DFT results

| Compound | Case | Theory | Remark | Anharmonic wavenumber ν̃_anh (Morse approximation) [cm-1] |
|---|---|---|---|---|
| α-quartz SiO$_2$(10-10) with a vicinal silanol density of 7.6 nm⁻² | band of the O-H stretch of hydrogen-bonded OH bonded to Si (3 modes per cell) at the reacting site before the step O-H* + HfCl4 → O-HfCl3* + HCl, 1.3 nm² cell | r2SCAN+rVV10 | such values missed their lab check in r2SCAN+rVV10; rough for a hydrogen-bonded group | 3157 |
| β-Si$_3$N$_4$(0001) with 6.0 NH$_2$/nm² and 6.0 NH/nm² | band of the N-H stretch of hydrogen-bonded NH2 bonded to Si (the lower in wavenumber of 2 such; one mode per cell) at the reacting site after the step N-Hf(NH2)(NMe2)2* + NH3 → N-Hf(NH2)2(NMe2)* + HNMe2 (earlier: Hf(NMe2)4 binds at N-H and loses NMe2 as HNMe2, then NH3 replaces the grafted group's NMe2 with NH2, releasing HNMe2), 1.5 nm² cell | r2SCAN+rVV10 | such values missed their lab check in r2SCAN+rVV10; the product may have lower forms; rough for a hydrogen-bonded group | 3181 |